Computed values

SevenNet-0 (machine-learned potential) gives a 2D form of MoSSe (-1% in-plane biaxial strain) (remark: without LO-TO splitting) a highest-frequency Γ mode without LO–TO splitting of 424 cm⁻¹.
r2SCAN predicts that Lu [P63/mmc] has a cell parameter a of 3.508 angstrom, a c of 5.469 angstrom, a density of 9.970 g/cm³, a mean nearest-neighbour (NN) spacing of 3.403 angstrom, a d_min(Lu–first shell) of 3.403 angstrom and a maximum first-shell Lu–neighbour separation r_max of 3.508 angstrom. When it is measured, a = 3.505 Å (hcp) and the density is 9.85 g/cm³ (at STP).